With hybrid DFT (HSE06), we obtain for P on the S site adjacent to a vacancy on the Mo sublattice (PS–VMo) in 2H-molybdenum disulphide (#194) (remark: P_S–v_Mo(-1) can rearrange into a lower defect; P_S–v_Mo can rearrange into a lower defect) a binding energy (positive if they attract) (Fermi level at mid-gap) of 0.91 eV.

With DFT (r2SCAN), we obtain for a neutral Co vacancy in FeCoAl12 (Amm2) (Co-rich) a unrelaxed formation energy of 2.63 eV and a change of net moment of 0.0 μB.

Calculations on the (10-11) facet of Sr7Zr(BO3)6 (#148) (terminated by BO over O, from the bulk band edges) with hybrid DFT (HSE06) yield an electron affinity of 1.49 eV.

Calculations on the (110) surface of Y2MoO6 (C2/c) (ending in half a plane of O over O, O, Mo, 2 O, Y, half a plane of O and Y) with DFT (r2SCAN) yield a surface energy of 0.90 J/m2.

Calculations on interstitial S in α-AgSbS2 (C2/c) with DD-RSH-CAM (remark: further charges may be stable) yield a transition level above valence band (+2/0) of 0.38 eV, a transition level below conduction band (+2/0) of 1.94 eV, a transition level above valence band (0/-2) of 1.76 eV and a transition level below conduction band (0/-2) of 0.56 eV.

Calculations on P on Cd's site in CdSiP2 (I-42d) with r2SCAN with HSE06 band edges yield a transition level above valence band (0/-1) of 1.42 eV and a transition level below conduction band (0/-1) of 0.59 eV.

Calculations on K(H2SeO3)(HSeO3) (#14) with hybrid DFT (HSE06) yield a calculated layer band gap of 6.09 eV.

Calculations on N on the As site adjacent to a vacancy on the As sublattice (NAs–VAs) in ZB gallium arsenide with hybrid DFT (HSE06) (remark: N_As–v_As can rearrange into a lower defect) yield a net spin moment (charge +3) of 0 μB, a net spin moment (charge +1) of 0 μB and a net spin moment (charge -1) of 0 μB.

With DFT (r2SCAN), we obtain for the (001) facet of Y3Mg2Ir2PtZn (#38) (terminated by 2 Mg over Ir2Pt and, on the other side, terminated by Zn over 2 Y) a mean surface energy of 1.24 J/m² and a mean tensile surface stress averaged over directions of 1.7 N/m.

With DFT (r2SCAN), we obtain for the (11-20) facet of barium hexafluoroplatinate (#166) (terminated by 2 F over BaPtF2, from the bulk band edges) an electron affinity of 4.97 eV.

With r2SCAN with HSE06 band edges, we obtain for Al on the Si site (AlSi) in zircon-type cerium(IV) silicate a zero phonon line (electron capture at charge 0) of 2.74 eV, a relaxation energy (electron capture at charge 0) of 0.78 eV, a mean phonon energy (electron capture at charge 0) of 50 meV, a lower bound on the Huang Rhys factor (electron capture at charge 0) of 15.5, a classical barrier to nonradiative capture (electron capture at charge 0) of 1.23 eV and an emission peak if radiative (electron capture at charge 0) of 1.96 eV.

Calculations on the (001) facet of ordered CuAlTe1.5Se0.5 (#5) (terminated by Te over Al and, on the other side, terminated by Cu over Te) with r2SCAN+rVV10 yield a mean surface energy of 0.57 J/m² and a mean tensile surface stress averaged over directions of 0.3 N/m.